Simulation summary

According to r²SCAN, an O atom (bonded to 3 In; 3.51 Å from the defect) at an O vacancy (charge +2; the missing O was bonded to 3 In; nearest metals In at 1.8 Å, In at 2.1 Å, In at 2.5 Å, In at 3.3 Å and Ga at 3.3 Å) in non-crystalline In-Ga oxide of metal composition In:Ga = 2:1 (remark: such values missed their lab check; a learned potential made the glass; includes a lasting rearrangement of the glass) has a ¹⁷O C_Q of 5.87 MHz and a quadrupolar asymmetry parameter η_Q of 0.36. At the LAK on r2SCAN geometries level, an O atom (of a hydroxyl; neighbours Ga at 1.93 Å (which has 4 O), Ga at 1.98 Å (4 O); H at 0.975 Å; 0.98 Å from the defect) at interstitial H (charge +1; as a hydroxyl; nearest metals Ga at 2.4 Å, Ga at 2.5 Å, Zn at 2.8 Å, In at 3.4 Å and Zn at 3.5 Å) in amorphous In-Ga-Zn oxide (In:Ga:Zn = 1:3:6) (remark: such values missed their lab check; a learned potential made the glass) shows a ¹⁷O C_Q of 6.77 MHz and a quadrupolar asymmetry parameter η_Q of 0.87. According to r²SCAN, an O atom (bonded to 3 Ga; 3.40 Å from the defect) at an O vacancy holding two H (charge 0; as two H on metals; the missing O was bonded to 2 Ga and 2 Zn; nearest metals Zn at 1.7 Å, Ga at 2.0 Å, Ga at 2.2 Å, Zn at 2.4 Å and Zn at 3.5 Å) in amorphous Ga-Zn oxide (Ga:Zn = 2:1) (remark: such values missed their lab check; a learned potential made the glass) has a ¹⁷O C_Q of 7.20 MHz and a quadrupolar asymmetry parameter η_Q of 0.45. At the r²SCAN level, an O atom (bonded to 2 In and 1 Zn; to 3 In and 1 Zn without the defect; 2.79 Å from the defect) at an O vacancy (charge +2; the missing O was bonded to 2 In and 1 Ga; nearest metals Ga at 2.3 Å, In at 2.5 Å, In at 2.6 Å, Zn at 2.9 Å and In at 3.1 Å) in amorphous In-Ga-Zn oxide (In:Ga:Zn = 3:2:1) (remark: such values missed their lab check; a learned potential made the glass) shows a ¹⁷O C_Q of 2.97 MHz and a quadrupolar asymmetry parameter η_Q of 0.39. At the HSE06 on r2SCAN geometries level, an O atom (bonded to 1 In, 1 Ga and 2 Zn; 3.23 Å from the defect) at an O vacancy (charge 0; the missing O was bonded to 3 In and 1 Zn; nearest metals In at 1.9 Å, Zn at 2.3 Å, In at 2.4 Å, In at 2.5 Å and Zn at 2.8 Å) in a-InGaZnO (In:Ga:Zn = 2:1:3) (remark: such values missed their lab check; a learned potential made the glass; it may ionize in a larger cell; the sign means little, as η is near 1) shows a ¹⁷O C_Q of 2.94 MHz. According to LAK on r2SCAN geometries, an O atom (bonded to 3 In and 1 Ga; 2.51 Å from the defect) at an O vacancy (charge +2; the missing O was bonded to 1 In, 2 Ga and 1 Zn; nearest metals In at 1.9 Å, Ga at 2.2 Å, Zn at 2.2 Å, Ga at 2.3 Å and Zn at 2.9 Å) in amorphous In-Ga-Zn oxide (In:Ga:Zn = 2:1:1) (remark: such values missed their lab check; a learned potential made the glass) has a ¹⁷O C_Q of 4.28 MHz. At the r²SCAN level, an O atom (bonded to 1 In and 3 Zn; 3.23 Å from the defect) at an O vacancy with one H 4.6 Å away (charge -1; as H on metal; the missing O was bonded to 3 In and 1 Zn; the metals nearest to the vacant site are In at 1.7 Å, In at 2.3 Å, In at 2.5 Å, In at 2.5 Å and Zn at 3.5 Å) in non-crystalline In-Zn oxide of metal composition In:Zn = 1:1 (remark: such values missed their lab check; a learned potential made the glass; it may ionize in a larger cell; metals trap two of the electrons, and in HSE06 such forms are almost never as stable as charge +1) shows a ¹⁷O C_Q of 3.16 MHz and a quadrupolar asymmetry parameter η_Q of 0.50. At the LAK on r2SCAN geometries level, an O atom (bonded to 1 In and 3 Zn; 3.62 Å from the defect) at an O vacancy holding two H (charge 0; as two H on metals; the missing O was bonded to 2 In and 2 Zn; nearest metals In at 2.0 Å, Zn at 2.0 Å, Zn at 2.2 Å, In at 2.7 Å and Ga at 3.3 Å) in melt-quenched amorphous InGaZnO₄ (quench rate 3 K/ps) (remark: such values missed their lab check; a learned potential made the glass) shows a ¹⁷O C_Q of 1.12 MHz.